Crystal  System  Method  Remark  Interfacial Zr–Ta contact density (Zr in the film, Ta in the electrode) [per nm²]  Length of the shortest contact between zirconium in the film and tantalum in the electrode [Å]  Mean contact distance d(Zr_film–Ta_electrode) [Å]
zero-bias junction of FE Hf0.5Zr0.5O2(001) (Pca2_1) with Ta-terminated TaN(111) on both sides  8 cation planes thick, ordered alloy, rock-salt TaN strained to fit the film, abrupt single-domain model, polarization counted from cubic fluorite, with 1/2 O removed for each outermost cation at its top interface, polarized away from the top interface, at the interface that the polarization points away from  r2SCAN+rVV10  not checked against measurements; an electrode reconstructed  13.9  2.95  3.41